First-principles data

SrScOsO6 [P312, No. 149]
functional: DFT (r2SCAN)
electrons per atom (filled shells, Sc 3d): 1.2
band centre from the valence band top (filled shells, Sc 3d): -3.97 eV
electrons per atom (filled shells, Os 5d): 4.8
band centre from the valence band top (filled shells, Os 5d): -6.44 eV
electrons per atom (filled shells, O 2p): 4.9
band centre from the valence band top (filled shells, O 2p): -3.57 eV

Hf6NS [R-3, No. 148]
functional: DFT (r2SCAN)
mean Bader basin volume (Hf): 20.2 Å³
mean Bader basin volume (N): 11.7 Å³
mean Bader basin volume (S): 19.7 Å³

ZnInGa2 [P4/mmm, No. 123]
functional: DFT (r2SCAN)
interband ε2 (0.5 eV): 197
interband ε2 (0.75 eV): 96
interband ε2 (1 eV): 85
interband ε2 (1.25 eV): 68
interband ε2 (1.5 eV): 45
interband ε2 (2 eV): 17

NpCr2Si2C [P4/mmm, No. 123]
functional: DFT (r2SCAN)
formation energy: -0.39 eV per atom

ZrSe [Pnma, No. 62]
functional: DFT (r2SCAN)
states at the Fermi level: 0.31 per eV per atom

Sr2PdPt [P2_1/m, No. 11]
functional: DFT (r2SCAN)
interband ε2 (3 eV): 10
interband ε2 (5 eV): 5.0

Ag3SbCl2F6 [C2/m, No. 12]
functional: hybrid DFT (HSE06)
theoretical least direct gap: 2.96 eV
theoretical band gap with spin-orbit coupling: 2.93 eV
theoretical least direct gap with spin-orbit coupling: 2.93 eV

ZrTiPdAu [P4mm, No. 99]
functional: DFT (r2SCAN)
resistivity times mean free path along worst axis: 26.0 ×10⁻¹⁶ Ω m²

Li2PbTiCl8 [P-1]
functional: r2SCAN+rVV10 shifted to the HSE06 gap
refractive index at 589 nm (at 32° from b): 1.99
refractive index at 589 nm (at 30° from a): 2.16
refractive index at 589 nm (at 6° from c): 2.42

KNpF4 [Cmmm, No. 65]
functional: r2SCAN+U
field gradient Vzz (K): -2.02 ×10²¹ V/m²
field gradient's asymmetry (K): 0.07
quadrupole coupling size (K): 2.94 MHz
highest NQR line (K): 1.47 MHz
field gradient Vzz (F): 2.64 ×10²¹ V/m²
field gradient's asymmetry (F): 0.93

CrSnSe3 [R-3]
functional: r2SCAN+rVV10
band centre from the valence band top (filled shells, Se 4p): -2.90 eV

C7H8O3S [P212121]
functional: r2SCAN+rVV10
formation energy: -0.27 eV per atom

Ca2TiRh4As3 [P-4m2, No. 115]
functional: DFT (r2SCAN)
reflectance (450 nm): 48 %
reflectance (550 nm): 48 %
reflectance (633 nm): 52 %
reflectance (650 nm): 52 %

ZnInBr3 [P1, No. 1]
functional: r2SCAN+rVV10 shifted to the HSE06 gap
refractive index at long wavelengths: 2.07
electronic permittivity: 4.28
refractive index at 589 nm: 2.16
birefringence at long wavelengths: 0.067
birefringence at 589 nm: 0.080
Abbe number: 16

Zr6PdSb2 [P-62m, No. 189]
functional: DFT (r2SCAN)
permittivity at 633 nm (ε1): 2.6
permittivity at 633 nm (ε2): 21

Ti4Mo2In3C3 [C2/c]
functional: DFT (r2SCAN)
mean Bader charge (Ti): 1.47 e
mean Bader charge (Mo): 0.73 e
mean Bader charge (In): -0.60 e
mean Bader charge (C): -1.86 e

Ba2Pd3P3 [Immm]
functional: DFT (r2SCAN)
colour CIELAB (L*): 66
colour CIELAB (a*): 2
colour CIELAB (b*): -1
colour CIELAB (C*): 2

Eu5O4(SeO3)2I3 [C2/m, No. 12]
functional: hybrid DFT (HSE06)
theoretical least direct gap: 0.59 eV

sodium aluminum double tungstate (NaAlW2O8) [C2/c, No. 15]
functional: DFT (r2SCAN)
mean Bader basin volume (Na): 8.8 Å³
mean Bader basin volume (Al): 3.2 Å³
mean Bader basin volume (W): 11.3 Å³
mean Bader basin volume (O): 16.5 Å³

K2Cu2CrTe4 [C2/m, No. 12]
functional: r2SCAN+rVV10
states at the Fermi level per eV per atom of its element (Cu 3d): 0.25
states at the Fermi level per eV per atom of its element (Cr 3d): 0.075
states at the Fermi level per eV per atom of its element (Te 5s): 0.004
states at the Fermi level per eV per atom of its element (Te 5p): 0.43

Hf4AuC2N [R-3m]
functional: DFT (r2SCAN)
colour CIELAB (L*): 71
colour CIELAB (a*): -3
colour CIELAB (b*): -2
colour CIELAB (C*): 4

LiMgCd6 [P-6m2, No. 187]
functional: DFT (r2SCAN)
colour CIELAB (L*): 93
colour CIELAB (a*): 1
colour CIELAB (b*): -1
colour CIELAB (C*): 1

Na3RuH7 [P4_2/mnm, No. 136]
functional: DFT (r2SCAN)
distance to the next valence band: 0.00 eV

Tb2BiO2 [I4/mmm]
functional: DFT (r2SCAN)
shear modulus: 36.9 GPa
Young's modulus: 95.5 GPa
Poisson ratio: 0.29
density: 9.12 g/cm³
hydrostatic bulk modulus: 75.6 GPa
universal anisotropy index: 0.84